Task: estimate the transition-state theory on r²SCAN+rVV10 result for the reaction [C7H5O2]* + HfCl4 → Cl* + [C7H5O2]HfCl3* at a full inhibitor layer of benzoic acid (bound by PhCOOH + OH* → C7H5O2* + H2O; 5.0 per nm²) on non-crystalline HfO₂ with 6.7 surface OH groups per square nanometer (lateral cell area 1.19 nm², under 10 Pa of gas) (remark: not checked against measurements; from a constrained structure, not a true saddle; one patch of a glass that a learned potential made; the final products' energy is unknown; with estimated vibrations).
Answer: log10 of the site-normalised net rate (s⁻¹) at 150 °C, parallel reactions not considered -37.8, log10 of the site-normalised net rate (s⁻¹) at 250 °C, parallel reactions not considered -30.8 and log10 of the site-normalised net rate (s⁻¹) at 350 °C, parallel reactions not considered -26.0

Q: What does transition-state theory on rev-vdW-DF2//r²SCAN+rVV10 give for the reaction Ru(tmm)(CO)3 → Ru(tmm)(CO)2* + CO* (Ru(tmm)(CO)3 = tricarbonyl(trimethylenemethane)ruthenium) at a full inhibitor layer of butylsilane (bound by SiH3(nBu) → SiC4H11* + ½ H2; 5.6 per nm²), less one molecule per cell, on bare TiN(100) (1.78 nm² cell, gas at 10 Pa) (remark: not checked against measurements; a by-product's leaving isn't counted; an unconfirmed saddle; the product can fall back, so it assumes a further step that takes 1 s; with estimated vibrations)?
A: The log10 of the site-normalised net rate (s⁻¹) at 150 °C, parallel reactions not considered is -29.2, the log10 of the site-normalised net rate (s⁻¹) at 250 °C, parallel reactions not considered is -26.2 and the log10 of the site-normalised net rate (s⁻¹) at 350 °C, parallel reactions not considered is -24.2.